Crystal & Functional & Remark & Result \\
\hline
HgCdTe₂(001) [zincblende (100)]/Ba₂PCl(101̄4) interface & r²SCAN+rVV10 & - & work of separation 0.62 J/m²; shortest distance across 2.46 Å; interface dipole 1.13 eV \\
crystalline Ni₃Al on a-HfO₂ & r²SCAN with HSE06 band edges & a learned potential made the glass; doubtful & hole barrier 3.685 eV \\